Simulation summary

We ran HISS on interstitial H in amorphous In-Ga-Zn oxide (In:Ga:Zn = 1:3:6) (Fermi level at the conduction band minimum, against ½H2) (remark: a learned potential made the glass; the activation energy is too high, to judge by measurements) and found that its std. dev. over samples of the combined lowest formation energy and long-range migration barrier, charge +1 is 0.08 eV. We ran HISS on vacant O site in amorphous In–Ga oxide (In:Ga = 2:1) (EF at the CBM, referenced to ½O2) (remark: a learned potential made the glass; not checked against measurements) and found that its std. dev. over samples of the combined lowest formation energy and long-range migration barrier, charge +2 is 0.31 eV.